CmHO (space group F-43m, #216) | r2SCAN | theoretical electronic band gap E_g with SOC included 2.14 eV
RbPSe6 (space group Pca21, #29) | r2SCAN+rVV10 shifted to the HSE06 gap | refractive index n (λ → ∞) 2.65 | electronic dielectric constant 7.00 | index of refraction at 589 nm 2.99 | long-wavelength birefringence 0.270 | birefringence (λ = 589 nm) 0.396 | photon energy hν at the 1 per micron onset of direct absorption 2.71 eV
Pd8Ge2Sb (space group C2/m, #12) | r2SCAN | Sb quadrupolar coupling constant C_Q (absolute value) 133 MHz | highest Sb NQR frequency 36.8 MHz
Zr3Al2 (space group P42/mnm) | r2SCAN | abs. cross section per particle volume (small sphere in water, 400–700 nm) 16 μm²/μm³ | abs. cross section per particle volume (small sphere in water, 700–1350 nm) 6.7 μm²/μm³
CaZn2IrO6 (space group C2/c, #15) | r2SCAN | Curie–Weiss temperature -380 K
BaAgSn2S4 (space group Cmcm, #63) | r2SCAN+rVV10 | Drude plasma frequency 2.15 eV | v_F,rms 3.42 ×10⁵ m/s | resistivity–mean free path product (ρλ) 38.5 ×10⁻¹⁶ Ω m² | smallest intraband plasma frequency 1.64 eV | largest principal plasma frequency 2.41 eV | best-axis ρλ 31.9 ×10⁻¹⁶ Ω m²
Eu6AsO12 (space group R-3, #148) | r2SCAN | formation energy from the elements -2.78 eV atom⁻¹
SrEu(CN2)I2 (space group Cm, #8) | r2SCAN | magnitude of the spin contribution to the europium magnetic moment in the presence of SOC 6.76 μB | total spin magnetic moment with spin-orbit coupling 6.98 μB per formula unit